Relaxed structures from a DFT study of N on O's site near the interface of SiO2 on Si(001)

They can include metastable forms and reference structures, such as a clean host or a free molecule. Learned potentials proposed many of the starting structures, and made any amorphous part.

A periodic cell (H6NO85Si166, net moment 1 μB), relaxed in HSE06:
258
Lattice="12.1738 0 0 0 12.1738 0 -0.3008 0.1299 29.8115" pbc="T T T"
O 6.023 6.115 0.122
O 3.826 1.374 0.26
Si 11.75 7.55 0.333
Si 2.466 8.934 0.372
Si 9.591 11.262 0.4
Si 2.272 0.927 0.574
Si 4.533 5.569 0.614
Si 5.323 1.898 0.687
Si 7.531 6.641 0.66
Si 7.18 10.566 0.703
Si 11.922 3.944 0.779
O 9.939 0.576 0.925
Si 9.563 3.392 0.94
O 10.849 8.65 1.067
Si 2.312 10.977 1.684
Si 3.53 7.348 1.808
Si 6.142 0.092 1.953
Si 1.133 2.459 1.975
Si 4.862 3.746 2.041
Si 12.108 5.946 1.958
Si 7.242 8.591 1.959
Si 8.426 5.04 2.093
Si 10.65 9.922 2.052
Si 9.681 1.509 2.255
Si 1.766 6.688 3.246
Si 5.326 8.033 3.234
Si 0.5 10.496 3.191
Si 4.174 11.566 3.155
Si 2.951 3.179 3.305
Si 6.646 4.321 3.424
Si 10.273 5.642 3.395
Si 7.826 0.732 3.454
Si 11.602 1.85 3.488
Si 8.956 9.192 3.468
Si 1.107 8.593 4.536
Si 3.557 1.254 4.558
Si 5.989 6.213 4.649
Si 4.755 9.824 4.638
Si 10.891 3.757 4.706
Si 2.37 4.958 4.71
Si 7.213 2.525 4.8
Si 9.661 7.404 4.793
Si 8.387 11.045 4.772
Si -0.049 12.172 4.763
Si 1.795 0.655 6.034
Si 5.335 1.869 6.026
Si 4.196 5.571 6.042
Si 11.53 8.018 6.043
Si 2.918 9.192 5.969
Si 9.075 3.125 6.082
Si 0.538 4.353 6.056
Si 7.799 6.773 6.066
Si 6.551 10.416 6.071
Si 10.26 11.604 6.084
Si 5.96 0.071 7.416
Si 9.671 1.284 7.413
Si 1.15 2.499 7.378
Si 4.773 3.713 7.381
Si 8.427 4.943 7.422
Si -0.064 6.176 7.403
Si 3.56 7.392 7.382
Si 7.2 8.591 7.425
Si 10.881 9.797 7.441
Si 2.36 11.002 7.387
Si 7.82 0.678 8.742
Si 2.961 3.114 8.749
Si 11.5 1.899 8.752
Si 6.597 4.304 8.76
Si 10.274 5.557 8.751
Si 1.756 6.761 8.761
Si 5.382 7.969 8.776
Si 9.04 9.177 8.783
Si 0.535 10.432 8.77
Si 4.155 11.61 8.774
Si -0.076 0.091 10.123
Si 3.551 1.281 10.108
Si 7.228 2.493 10.12
Si 10.899 3.729 10.111
Si 2.374 4.931 10.119
Si 5.982 6.121 10.137
Si 9.637 7.334 10.139
Si 1.124 8.583 10.101
Si 4.781 9.796 10.126
Si 8.433 11.033 10.103
Si 1.738 0.691 11.493
Si 5.39 1.872 11.452
Si 9.063 3.13 11.466
Si 0.569 4.304 11.477
Si 4.17 5.519 11.527
Si 7.816 6.7 11.509
Si 11.478 7.955 11.459
Si 2.947 9.162 11.452
Si 6.61 10.427 11.463
Si 10.257 11.657 11.457
Si 5.997 0.077 12.833
Si 9.676 1.325 12.825
Si -0.034 6.129 12.808
Si 7.188 8.575 12.779
Si 10.831 9.795 12.765
Si 2.327 10.986 12.771
Si 1.182 2.51 12.899
Si 4.804 3.66 12.855
Si 8.448 4.884 12.92
Si 3.53 7.368 12.859
Si 8.988 9.223 14.109
Si 0.497 10.341 14.091
Si 4.139 11.575 14.127
Si 7.828 0.772 14.17
Si 11.494 1.921 14.215
Si 10.361 5.527 14.185
Si 5.379 7.997 14.158
Si 3.047 3.031 14.29
Si 6.582 4.237 14.278
Si 1.734 6.711 14.252
Si 9.715 7.423 15.417
Si 8.371 11.083 15.436
Si -0.104 12.167 15.42
Si 5.984 6.177 15.475
Si 4.773 9.802 15.535
Si 3.588 1.116 15.625
Si 10.935 3.73 15.641
Si 2.499 4.907 15.606
Si 1.048 8.557 15.558
Si 7.149 2.413 15.763
Si 7.946 6.61 16.642
Si 10.283 11.438 16.726
Si 1.775 0.113 16.804
Si 2.835 9.365 16.809
Si 6.436 10.941 16.767
Si 8.902 3.581 16.889
Si 11.244 8.458 16.88
Si 5.528 1.052 17.002
Si 0.696 4.318 16.956
Si 4.311 5.592 16.991
O 8.324 5.096 17.132
O 10.743 9.958 17.248
O 2.328 10.833 17.307
O 0.403 5.765 17.635
H 4.797 4.364 17.689
H 10.04 0.141 17.901
O 7.839 7.653 17.887
O 3.079 8.434 18.144
O 1.266 0.762 18.206
O 1.071 3.338 18.209
O 6.868 10.17 18.161
O 9.259 3.118 18.416
O 11.316 7.822 18.38
Si 4.144 7.301 18.637
Si 7.019 8.69 18.805
Si 11.728 6.351 18.873
O 5.535 8.078 18.956
Si 1.584 2.074 19.075
O 10.423 5.442 19.093
Si 4.606 1.3 19.225
O 3.197 2.148 19.288
Si 9.678 4.117 19.629
O 4.312 11.973 19.816
O 3.721 6.647 20.067
O 5.668 2.04 20.197
O 0.484 6.422 20.173
O 7.834 8.831 20.187
O 8.38 4.598 20.428
O 0.763 1.942 20.465
O 10.716 3.322 20.535
H 2.115 10.978 20.601
O 6.044 5.673 20.797
Si 3.459 11.342 21.063
O 8.031 1.419 21.188
Si 11.528 2.14 21.241
O 8.724 11.098 21.236
O 10.599 0.803 21.267
Si 4.656 6.303 21.351
H 1.976 8.633 21.398
Si 6.564 1.976 21.543
Si 7.246 4.883 21.518
Si 8.09 9.65 21.557
Si 0.527 6.935 21.698
O 4.145 10.012 21.673
Si 9.117 0.381 21.787
O 11.277 7.638 21.991
O 1.772 7.915 21.995
O 6.708 3.478 22.114
O 3.357 0.271 22.236
O 5.025 7.628 22.186
O 3.938 5.178 22.258
O 6.663 9.767 22.289
O 9.119 8.925 22.547
Si 5.191 9.18 22.578
O 5.859 1.032 22.659
O 0.696 5.65 22.653
O 11.792 2.618 22.761
O 7.774 5.788 22.751
O 3.872 2.627 23.114
Si 4.335 1.093 23.219
O 9.925 4.454 23.215
Si 10.361 8.161 23.204
O 9.015 0.45 23.407
Si 3.822 4.174 23.516
Si 8.937 5.564 23.849
Si 10.98 3.44 23.895
O 9.766 6.929 24.078
O 2.396 4.404 24.217
Si 1.042 5.253 24.172
O 11.285 9.073 24.18
O 4.95 9.351 24.176
O 11.343 0.208 24.465
O 4.986 4.464 24.605
O 4.259 0.45 24.706
Si 9.879 0.85 24.713
O 10.108 2.447 24.819
O -0.134 4.303 24.762
O 1.198 6.597 25.033
O 1.731 11.963 24.973
O 8.344 5.027 25.24
O 4.845 6.988 25.154
Si 5.446 8.457 25.439
O 7.066 8.478 25.561
Si 0.253 12.102 25.611
Si 4.919 5.528 25.819
Si 11.196 9.312 25.79
Si 3.11 12.251 25.78
O 9.608 9.335 26.039
O 9.265 0.324 26.092
O -0.213 10.676 26.258
Si 1.149 7.324 26.468
O 2.287 8.472 26.523
O 0.341 1.242 26.598
O 11.896 8.08 26.59
Si 8.103 9.197 26.592
Si 7.705 4.879 26.707
O 3.625 5.177 26.698
O 6.231 5.527 26.74
O 3.337 10.968 26.725
O 2.925 1.353 26.769
O 7.528 10.687 26.837
O 4.837 8.934 26.866
O 7.47 3.335 27.108
Si 3.35 9.445 27.249
Si 8.492 11.89 27.388
Si 1.568 1.884 27.483
O 1.389 6.166 27.598
O 1.753 3.506 27.651
Si 2.484 4.966 27.803
O 8.653 5.652 27.761
O 8.195 8.279 27.916
O 7.539 0.889 27.984
Si 7.367 2.417 28.433
N 9.43 11.191 28.595
Si 8.788 6.987 28.684
O 3.058 9.384 28.844
O 1.281 1.193 28.92
O 10.398 7.125 29.01
O 5.927 2.489 29.208
H -0.16 4.283 29.175
O 3.226 5.166 29.235
H 6.233 10.521 29.191
O 8.537 2.972 29.39
O 0.698 8.421 29.716

A periodic cell (H6NO85Si166, net moment 1 μB), relaxed in HSE06:
258
Lattice="12.1738 0 0 0 12.1738 0 -0.3008 0.1299 29.8115" pbc="T T T"
O 0.957 8.345 0.029
O 5.978 6.015 0.14
O 3.793 1.372 0.233
O 8.337 10.894 0.346
Si 9.723 11.733 0.307
Si 2.45 8.966 0.423
Si 2.237 0.934 0.544
Si 11.687 7.769 0.648
Si 5.264 1.899 0.729
Si 4.478 5.533 0.658
Si 7.462 6.548 0.717
Si 6.818 10.431 0.732
O 10.904 10.712 0.732
Si 11.895 3.952 0.774
Si 9.566 3.236 0.911
Si 2.294 10.986 1.714
Si 3.502 7.326 1.833
Si 10.981 9.582 1.943
Si 6.006 0.046 1.986
Si 9.654 1.216 2.025
Si 1.099 2.443 1.954
Si 12.055 5.936 2.005
Si 7.143 8.491 2.004
Si 4.795 3.715 2.094
Si 8.413 4.9 2.088
Si 4.107 11.541 3.209
Si 2.899 3.112 3.34
Si 1.753 6.621 3.272
Si 5.282 7.942 3.304
Si 9.045 9.119 3.269
Si 0.576 10.358 3.276
Si 7.81 0.633 3.362
Si 11.529 1.699 3.353
Si 6.619 4.246 3.437
Si 10.232 5.539 3.415
Si 3.507 1.202 4.602
Si 10.859 3.61 4.646
Si 1.159 8.496 4.611
Si 2.345 4.892 4.731
Si 5.967 6.129 4.683
Si 9.646 7.365 4.732
Si 4.732 9.772 4.656
Si 8.427 10.941 4.654
Si 12.103 12.098 4.729
Si 7.209 2.417 4.755
Si 1.742 0.603 6.043
Si 5.332 1.797 6.01
Si 0.491 4.26 6.025
Si 7.799 6.735 6.046
Si 11.507 7.949 6.027
Si 2.939 9.122 6.026
Si 6.585 10.349 6.009
Si 10.239 11.535 6.042
Si 9.052 3.039 6.054
Si 4.177 5.49 6.065
Si 9.651 1.208 7.392
Si 1.12 2.442 7.383
Si 4.77 3.636 7.38
Si 8.424 4.884 7.383
Si 12.073 6.096 7.375
Si 3.563 7.317 7.409
Si 7.192 8.542 7.408
Si 10.863 9.739 7.417
Si 2.333 10.949 7.391
Si 5.972 12.169 7.379
Si 7.807 0.62 8.729
Si 11.469 1.839 8.745
Si 2.946 3.052 8.739
Si 6.596 4.256 8.739
Si 10.251 5.495 8.739
Si 1.726 6.693 8.74
Si 4.154 11.557 8.746
Si 5.385 7.916 8.776
Si 9.028 9.127 8.768
Si 0.508 10.375 8.761
Si 3.545 1.226 10.092
Si 7.221 2.445 10.101
Si 10.877 3.674 10.103
Si 2.359 4.876 10.105
Si 5.982 6.069 10.126
Si 9.621 7.283 10.123
Si 1.101 8.522 10.082
Si 4.768 9.748 10.11
Si 8.42 10.981 10.094
Si -0.094 12.212 10.115
Si 5.378 1.835 11.434
Si 11.46 7.906 11.447
Si 2.928 9.118 11.427
Si 1.727 0.646 11.477
Si 9.044 3.088 11.46
Si 0.552 4.256 11.462
Si 4.157 5.478 11.507
Si 7.803 6.658 11.5
Si 6.593 10.384 11.451
Si 10.241 11.613 11.45
Si 9.665 1.285 12.814
Si 4.791 3.625 12.839
Si -0.049 6.083 12.796
Si 3.518 7.332 12.836
Si 7.172 8.534 12.77
Si 10.816 9.751 12.754
Si 2.314 10.943 12.752
Si 5.983 12.214 12.813
Si 1.17 2.469 12.886
Si 8.429 4.848 12.912
Si 7.812 0.741 14.148
Si 5.357 7.968 14.145
Si 8.972 9.187 14.099
Si 0.484 10.311 14.075
Si 4.125 11.543 14.108
Si 11.479 1.893 14.204
Si 10.34 5.496 14.171
Si 1.723 6.683 14.23
Si 3.035 3.002 14.277
Si 6.559 4.214 14.271
Si 9.706 7.392 15.411
Si 8.356 11.056 15.415
Si -0.113 12.14 15.405
Si 5.96 6.158 15.475
Si 1.042 8.532 15.539
Si 4.761 9.777 15.523
Si 3.576 1.086 15.607
Si 10.908 3.706 15.628
Si 2.492 4.887 15.588
Si 7.132 2.382 15.738
Si 7.929 6.59 16.63
Si 6.426 10.921 16.749
Si 10.267 11.421 16.701
Si 1.765 0.088 16.791
Si 2.824 9.342 16.797
Si 8.869 3.552 16.876
Si 0.671 4.319 16.913
Si 11.241 8.447 16.86
Si 5.52 1.033 16.982
Si 4.294 5.567 17.004
O 8.271 5.062 17.101
O 10.722 9.941 17.224
O 2.312 10.807 17.298
O 0.405 5.764 17.609
H 4.784 4.34 17.697
H 10.022 0.127 17.875
O 7.841 7.628 17.885
O 3.075 8.412 18.135
O 6.87 10.155 18.143
O 1.268 0.75 18.192
O 1.037 3.326 18.153
O 9.197 3.112 18.42
O 11.337 7.832 18.367
Si 4.146 7.297 18.643
Si 11.695 6.339 18.829
Si 7.027 8.679 18.792
O 5.54 8.069 18.943
Si 1.581 2.086 19.025
O 10.356 5.463 18.954
Si 4.595 1.34 19.194
O 3.191 2.194 19.216
Si 9.653 4.156 19.581
O 4.296 12.03 19.811
O 3.725 6.733 20.13
O 5.621 2.121 20.175
O 0.37 6.33 20.181
O 7.835 8.835 20.177
O 0.78 1.988 20.427
O 8.404 4.666 20.439
O 10.751 3.419 20.469
H 2.105 11.053 20.646
O 6.085 5.772 20.815
O 10.589 0.882 21.109
O 7.998 1.474 21.064
H 2.397 7.953 21.055
O 8.721 11.155 21.115
Si 3.446 11.433 21.083
Si 11.531 2.207 21.16
Si 4.709 6.391 21.396
Si 6.55 2.034 21.494
Si 7.27 4.941 21.528
Si 8.119 9.709 21.509
Si 9.114 0.451 21.632
Si 0.527 6.961 21.654
O 1.692 8.072 21.698
O 4.197 10.15 21.713
O 6.718 3.527 22.086
O 11.322 7.663 22.086
O 3.355 0.417 22.215
O 5.028 7.74 22.212
O 4.016 5.265 22.316
O 6.719 9.828 22.288
O 9.189 9.036 22.492
O 5.871 1.093 22.634
O 0.815 5.705 22.63
Si 5.23 9.297 22.599
O 11.768 2.664 22.691
O 7.774 5.821 22.789
O 9.048 0.555 23.244
Si 4.357 1.171 23.227
O 3.954 2.727 23.225
O 9.986 4.599 23.211
Si 10.372 8.254 23.232
Si 3.909 4.282 23.596
Si 11.014 3.523 23.836
Si 8.959 5.655 23.875
O 9.711 7.06 24.108
Si 1.098 5.324 24.163
O 11.244 9.176 24.242
O 5.005 9.498 24.196
O 2.483 4.535 24.293
O 11.299 0.254 24.469
Si 9.849 0.951 24.579
O 4.257 0.469 24.691
O 10.111 2.537 24.735
O -0.061 4.327 24.706
O 5.071 4.622 24.674
O 1.704 12.037 24.945
O 1.156 6.68 25.022
O 4.865 7.161 25.176
O 8.416 5.116 25.289
Si 5.467 8.629 25.488
Si 0.233 12.187 25.602
O 7.082 8.738 25.663
Si 3.085 0.134 25.757
O 9.028 0.451 25.851
Si 4.981 5.712 25.868
Si 11.209 9.393 25.853
O 9.645 9.414 26.216
O -0.214 10.773 26.294
Si 1.158 7.386 26.469
O 2.306 8.524 26.5
O 0.334 1.346 26.555
O -0.256 8.158 26.634
O 2.922 1.423 26.729
O 6.325 5.846 26.742
O 3.261 11.041 26.739
Si 7.751 5.097 26.753
O 3.721 5.305 26.777
Si 8.133 9.332 26.751
O 4.827 9.081 26.907
O 7.341 3.597 27.171
O 7.718 10.826 27.174
Si 3.312 9.521 27.271
Si 8.468 12.251 27.308
Si 1.569 1.953 27.452
O 1.776 3.573 27.602
O 1.417 6.22 27.58
O 7.337 1.106 27.805
Si 2.51 5.024 27.802
O 8.751 5.834 27.798
O 8.117 8.395 28.055
Si 7.252 2.588 28.418
N 9.713 0.187 28.501
Si 8.724 7.112 28.826
O 1.272 1.239 28.878
O 2.986 9.413 28.855
H -0.197 4.286 29.166
O 5.881 2.595 29.292
O 8.536 2.981 29.304
O 3.171 5.151 29.275
O 10.241 7.473 29.339
H 5.725 10.326 29.314

A periodic cell (H6O86Si166), relaxed in r2SCAN:
258
Lattice="12.1738 0 0 0 12.1738 0 -0.3008 0.1299 29.8115" pbc="T T T"
O 6.022 6.098 0.09
O 3.81 1.396 0.208
Si 11.758 7.553 0.302
Si 2.477 8.929 0.363
Si 9.436 11.258 0.367
Si 2.26 0.932 0.542
Si 4.532 5.564 0.607
Si 7.524 6.645 0.644
Si 5.309 1.893 0.675
Si 7.132 10.581 0.662
O 9.748 0.617 0.797
Si 11.926 3.984 0.761
Si 9.564 3.438 0.929
O 10.834 8.724 0.89
Si 2.299 10.98 1.663
Si 3.532 7.344 1.802
Si 6.1 0.078 1.944
Si 1.122 2.467 1.944
Si 7.21 8.606 1.925
Si 10.639 9.963 1.94
Si 4.856 3.741 2.032
Si 12.096 5.981 1.963
Si 8.413 5.06 2.096
Si 9.628 1.507 2.183
Si 0.472 10.481 3.148
Si 4.149 11.57 3.148
Si 1.765 6.692 3.242
Si 5.327 8.025 3.226
Si 2.938 3.172 3.292
Si 7.8 0.731 3.429
Si 11.569 1.818 3.422
Si 6.635 4.319 3.42
Si 10.262 5.648 3.397
Si 8.972 9.195 3.396
Si 1.097 8.597 4.522
Si 3.537 1.25 4.556
Si 5.976 6.21 4.648
Si 4.741 9.82 4.625
Si 10.874 3.731 4.673
Si 2.359 4.952 4.699
Si 8.388 11.035 4.731
Si 12.109 12.162 4.727
Si 7.199 2.517 4.791
Si 9.648 7.422 4.771
Si 1.77 0.649 6.02
Si 5.321 1.864 6.021
Si 0.52 4.337 6.036
Si 4.183 5.564 6.04
Si 11.519 8.018 6.03
Si 2.908 9.191 5.961
Si 6.55 10.412 6.046
Si 9.064 3.118 6.071
Si 7.792 6.777 6.056
Si 10.249 11.6 6.062
Si 5.956 0.063 7.404
Si 9.662 1.276 7.404
Si 1.134 2.491 7.372
Si 4.761 3.709 7.381
Si 8.42 4.942 7.411
Si 12.094 6.167 7.386
Si 3.545 7.388 7.377
Si 7.189 8.592 7.418
Si 10.872 9.797 7.431
Si 2.346 11 7.38
Si 7.812 0.673 8.738
Si 2.947 3.107 8.747
Si 10.263 5.553 8.749
Si 11.488 1.892 8.752
Si 6.59 4.303 8.756
Si 1.74 6.754 8.754
Si 5.371 7.967 8.772
Si 9.031 9.176 8.778
Si 0.524 10.428 8.768
Si 4.148 11.605 8.766
Si -0.084 0.086 10.127
Si 3.543 1.275 10.108
Si 7.221 2.49 10.12
Si 10.889 3.725 10.114
Si 2.362 4.926 10.12
Si 5.974 6.12 10.137
Si 9.629 7.333 10.14
Si 1.113 8.577 10.101
Si 4.77 9.792 10.127
Si 8.424 11.029 10.106
Si 1.732 0.685 11.5
Si 5.382 1.869 11.456
Si 9.054 3.128 11.473
Si 0.558 4.301 11.484
Si 4.161 5.517 11.53
Si 7.807 6.701 11.514
Si 11.469 7.951 11.467
Si 2.937 9.158 11.458
Si 6.599 10.422 11.47
Si 10.248 11.652 11.465
Si 5.986 0.073 12.842
Si 9.669 1.321 12.834
Si -0.042 6.126 12.822
Si 7.179 8.572 12.794
Si 10.822 9.791 12.78
Si 2.32 10.981 12.785
Si 1.175 2.506 12.908
Si 4.798 3.659 12.862
Si 8.441 4.885 12.929
Si 3.523 7.365 12.871
Si 8.981 9.217 14.13
Si 0.489 10.34 14.11
Si 4.131 11.57 14.146
Si 7.821 0.767 14.18
Si 11.487 1.918 14.228
Si 10.354 5.527 14.203
Si 5.371 7.995 14.179
Si 3.042 3.03 14.3
Si 6.576 4.239 14.29
Si 1.726 6.711 14.27
Si 9.71 7.418 15.446
Si -0.111 12.168 15.44
Si 5.978 6.175 15.5
Si 8.362 11.081 15.455
Si 3.581 1.119 15.645
Si 2.497 4.903 15.622
Si 1.039 8.558 15.582
Si 4.766 9.797 15.564
Si 10.931 3.726 15.658
Si 7.149 2.413 15.773
Si 7.941 6.602 16.669
Si 10.272 11.445 16.747
Si 1.766 0.123 16.827
Si 2.823 9.37 16.837
Si 6.432 10.939 16.797
Si 8.901 3.572 16.908
Si 11.235 8.464 16.911
Si 5.528 1.059 17.018
Si 0.692 4.321 16.971
Si 4.303 5.594 17.021
O 8.319 5.087 17.17
O 10.727 9.964 17.284
O 2.317 10.84 17.341
O 0.397 5.781 17.629
H 4.788 4.371 17.731
H 10.026 0.155 17.918
O 7.831 7.641 17.922
O 1.257 0.778 18.23
O 1.064 3.363 18.249
O 3.059 8.446 18.184
O 6.874 10.173 18.196
O 9.267 3.101 18.435
O 11.315 7.832 18.417
Si 4.13 7.31 18.664
Si 7.014 8.687 18.834
Si 11.729 6.349 18.883
O 5.522 8.088 18.992
Si 1.585 2.089 19.1
O 10.423 5.44 19.099
Si 4.616 1.32 19.233
O 3.2 2.159 19.312
Si 9.678 4.114 19.642
O 4.34 11.985 19.823
O 3.696 6.671 20.103
O 5.672 2.075 20.207
O 0.499 6.397 20.179
O 7.834 8.818 20.218
O 8.369 4.599 20.426
O 0.773 1.954 20.497
O 10.716 3.335 20.567
H 2.128 10.993 20.578
O 6.026 5.672 20.798
Si 3.467 11.344 21.053
O 8.048 1.451 21.189
O 8.717 11.111 21.233
O 10.609 0.809 21.292
Si 11.534 2.151 21.267
H 2.104 8.472 21.316
Si 4.647 6.31 21.373
Si 6.575 1.998 21.549
Si 7.241 4.898 21.52
Si 8.096 9.659 21.574
Si 0.533 6.906 21.707
O 4.15 10.007 21.661
Si 9.117 0.393 21.789
O 11.274 7.6 22
O 1.771 7.899 22.009
O 6.712 3.496 22.143
O 3.366 0.267 22.237
O 5.038 7.633 22.207
O 3.927 5.19 22.288
O 6.672 9.783 22.315
O 9.137 8.946 22.564
Si 5.196 9.191 22.584
O 5.878 1.03 22.654
O 0.692 5.62 22.667
O 7.78 5.827 22.734
O 11.8 2.629 22.791
O 3.885 2.625 23.113
Si 4.352 1.089 23.213
O 9.923 4.467 23.218
Si 10.373 8.157 23.211
O 8.998 0.448 23.415
Si 3.82 4.168 23.535
Si 8.929 5.58 23.846
Si 10.974 3.454 23.913
O 9.76 6.942 24.107
O 2.389 4.378 24.243
Si 1.041 5.243 24.193
O 11.315 9.069 24.174
O 4.949 9.374 24.185
O 11.349 0.206 24.435
O 4.987 4.457 24.625
O 4.29 0.444 24.703
Si 9.889 0.852 24.701
O 10.097 2.451 24.829
O -0.149 4.313 24.797
O 1.753 11.974 24.941
O 1.204 6.601 25.036
O 4.883 6.995 25.133
O 8.303 5.023 25.216
Si 5.462 8.47 25.436
O 7.089 8.51 25.558
Si 0.273 12.117 25.577
Si 4.919 5.542 25.824
Si 11.227 9.328 25.78
Si 3.126 12.252 25.766
O 9.637 9.388 26.038
O 9.3 0.312 26.097
O -0.182 10.694 26.245
O 0.346 1.269 26.55
Si 1.155 7.33 26.474
O 2.305 8.469 26.514
O -0.269 8.097 26.598
Si 8.139 9.189 26.597
Si 7.689 4.865 26.694
O 3.604 5.232 26.687
O 3.347 10.967 26.713
O 2.934 1.358 26.751
O 6.219 5.527 26.765
O 4.859 8.935 26.87
O 7.588 10.676 26.937
O 7.452 3.309 27.071
Si 3.367 9.444 27.246
Si 8.529 11.917 27.392
Si 1.571 1.893 27.457
O 1.754 3.514 27.626
O 1.369 6.174 27.611
O 8.658 5.63 27.733
Si 2.474 4.978 27.8
O 8.267 8.272 27.914
O 7.614 0.896 28.044
Si 7.373 2.443 28.437
O 9.52 11.351 28.568
Si 8.812 6.947 28.681
O 3.078 9.383 28.839
O 1.262 1.187 28.884
O 10.431 7.05 28.988
O 5.926 2.479 29.192
H -0.163 4.326 29.155
O 3.221 5.152 29.23
H 6.111 10.516 29.188
O 8.53 3.075 29.356
O 0.722 8.394 29.677
